Computed values

1. Ge3Si3N8 (Pm), neutral Ge vacancy (site 1 of 3), 28-atom cell: TPSS net spin moment of the cell 3.999 μB, largest spin moment on one atom 0.685 μB
2. hcp Cu (No. 194), (0001)-oriented surface, t_film = 4.1 Å: DFT (PBE) density of states within about 0.2 eV of the Fermi level 0.356 states/eV per atom
3. AlWRu (No. 156), (11-20)-oriented surface, t_film = 7.1 Å: DFT (PBE) density of states within about 0.2 eV of the Fermi level 0.839 states/eV per atom
4. half-Heusler VCoSb, neutral Vac_V center, supercell size: 24 atoms: DFT (PBEsol) (remark: doubtful) density of states within about 0.4 eV of the Fermi level 0.625 states/eV per atom, spin polarisation near the Fermi level 61.00 %
5. CoCuBC (No. 38), Au_Co center, on 1 of 8 sublattice sites: DFT (PBEsol) lattice constant a 2.693 Å, lattice constant b 3.558 Å, lattice constant c 7.136 Å, mean distance from the doped site to its 7 nearest neighbours 2.487 Å, change in volume per atom 6.006 %
6. GaAl2PSbAs (No. 1): MACE-MPA-0+D3(BJ) (machine-learned potential) longitudinal speed of sound in a polycrystal 5.494 km/s, transverse speed of sound in a polycrystal 2.902 km/s, elastic Debye temperature 337.3 K
7. Si3GeSn2 (No. 44): DFT (PBEsol) density of states within about 0.2 eV of the Fermi level 0.089 states/eV per atom
8. TiRuRhAl (P4mm): HSE06 hybrid DFT calculated band gap 0.00 eV
9. MnVO4 (No. 65), (100)-oriented surface, t_film = 6.3 Å: DFT (PBEsol) density of states within about 0.2 eV of the Fermi level 0.422 states/eV per atom, spin polarisation near the Fermi level -32.83 %, largest spin moment on one atom 2.209 μB
10. W2MoSi6 (Immm), (001) surface, 4.8 Å film: SevenNet-0 (machine-learned potential) surface energy 1.94 J/m²
11. Y3Sc4N7 (No. 160), Al_Y center (site 3 of 3), on 1 of 9 sublattice sites: r2SCAN meta-GGA lattice constant a 3.283 Å, lattice constant c 56.27 Å, mean distance from the doped site to its 6 nearest neighbours 2.249 Å, change in volume per atom -2.072 %
12. TiMoTe4 (No. 187): DFT-LDA density of states within about 0.4 eV of the Fermi level 0.429 states/eV per atom